At the r2SCAN+rVV10 level, a free-standing ZrO₂ slab (parent phase: polar orthorhombic Pca21, orientation: (100), cation layers: 8) (polar axis along c, clean surfaces) (remark: not checked against measurements) shows a mean bond length of O bound to 2 cations (at the surface) of 2.02 Å, a mean Bader charge of O bound to 2 cations (at the surface) of -1.27 e, a mean bond length of O bound to 3 cations (at the surface) of 2.10 Å, a mean Bader charge of O bound to 3 cations (at the surface) of -1.32 e, a mean bond length of O bound to 4 cations (at the surface) of 2.24 Å and a mean Bader charge of O bound to 4 cations (at the surface) of -1.35 e.
At the r2SCAN+rVV10 level, a free-standing (001) film of 6 cation layers cut from polar orthorhombic (Pca21) Hf0.5Zr0.5O2 (polar axis c, Hf and Zr in alternate planes, with 1 × (NH2⁻ added on the positive face and H⁺ added on the negative face) per 26 Å² cell) (remark: not checked against measurements) shows a mean bond length of O bound to 2 cations (at the polarization's negative face) of 2.01 Å, a mean Bader charge of O bound to 2 cations (at the polarization's negative face) of -1.24 e, a mean bond length of O bound to 3 cations (at the polarization's negative face) of 2.17 Å, a mean Bader charge of O bound to 3 cations (at the polarization's negative face) of -1.35 e, a mean bond length of OH bound to 2 cations (at the polarization's negative face) of 2.18 Å and a mean Bader charge of OH bound to 2 cations (at the polarization's negative face) of -0.68 e.
At the r2SCAN+rVV10 level, a free-standing rhombohedral (R3) HfO₂(111) slab with 5 cation layers (indexed on a 5.1 × 5.1 × 5.1 Å cell, with 1 × (OH⁻ added on the positive face and H⁺ added on the negative face) per 44 Å² cell, faces named by its polarization as cut) (remark: not checked against measurements; the film left that phase as it relaxed, and what it became depends on the search) shows a mean bond length of O bound to 2 cations (at the polarization's positive face) of 2.01 Å, a mean Bader charge of O bound to 2 cations (at the polarization's positive face) of -1.28 e, a mean bond length of O bound to 3 cations (at the polarization's positive face) of 2.15 Å, a mean Bader charge of O bound to 3 cations (at the polarization's positive face) of -1.32 e, a mean bond length of O bound to 4 cations (at the polarization's positive face) of 2.17 Å and a mean Bader charge of O bound to 4 cations (at the polarization's positive face) of -1.34 e.
According to r2SCAN+rVV10, the 10-cation-layer brookite TiO₂(001) slab in vacuum (indices defined for lattice constants 9.2, 5.4, 5.1 Å, nothing adsorbed) (remark: not checked against measurements) has a mean bond length of O bound to 2 cations (at the surface) of 1.83 Å and a mean Bader charge of O bound to 2 cations (at the surface) of -1.12 e.
At the r2SCAN+rVV10 level, a free-standing θ-Al₂O₃(010) slab (C2/m) with 12 cation layers (indices defined for lattice constants 11.8, 2.9, 5.6 Å, nothing adsorbed) (remark: not checked against measurements) shows a mean bond length of O bound to 2 cations (at the face with the higher vacuum level) of 1.70 Å, a mean Bader charge of O bound to 2 cations (at the face with the higher vacuum level) of -1.63 e, a mean bond length of O bound to 3 cations (at the face with the higher vacuum level) of 1.84 Å and a mean Bader charge of O bound to 3 cations (at the face with the higher vacuum level) of -1.66 e.